Simulation summary

Crystal  Case  Functional  Remark  Result
Si(100)-(2×1), with one H on each dimer atom, carrying the product of Si-H* + Ru(tmm)(CO)3 → Si-Ru(CO)3(tmm·H)*  H2 adsorbed, surface cell area 1.18 nm²  r2SCAN+rVV10  the precursor's own reaction is doubtful  d_min(H_molecule–C_surface) 3.09 angstrom
AlN(0001), with NH2 on three in four of the top Al atoms and NH3 on the rest, carrying the product of Ru(PhEt)(Et-chd) → Ru(PhEt)* + Et-chd  H2 adsorbed, surface cell area 1.00 nm²  r2SCAN+rVV10  includes a rearrangement of the surface; the polar slab has an unscreened field; the precursor's own reaction is doubtful  d_min(H_molecule–C_surface) 2.94 angstrom; Bader charge of the adsorbate -0.01 e